{"formula": "low-cristobalite SiO₂(101) (single-silanol coverage: 4.9 nm⁻²)", "case": "band of the symmetric Al-C stretch of CH3 bonded to Al (one mode per cell) at the reacting site after the step Hf-O-H* + AlMe3 → Hf-O-AlMe2* + CH4 (earlier: HfCl4 binds at O-H and loses Cl as HCl, then H2O replaces the grafted group's Cl with OH, releasing HCl (three times)), supercell cross-section 1.6 nm²", "xc": "rev-vdW-DF2", "remark": "the product may have lower forms", "bond length averaged over the stretching bonds [Å]": 1.974}
{"formula": "(0001)-oriented β-Si₃N₄ with 6.0 NH₂ and 6.0 NH surface species per nm²", "case": "band of the symmetric Si-N stretch of N bonded to Hf and two Si (mixed with the Si-N stretch of NH bonded to Hf and Si; one mode per cell) at the reacting site after the step N-H* + N-Hf(NH2)3* → (N)2Hf(NH2)2* + NH3 (earlier: HfCl4 binds at N-H and loses Cl as HCl, then NH3 replaces the grafted group's Cl with NH2, releasing HCl (three times)), supercell cross-section 1.5 nm²", "xc": "DFT (PBEsol)", "remark": "the product may have lower forms", "bond length averaged over the stretching bonds [Å]": 1.680}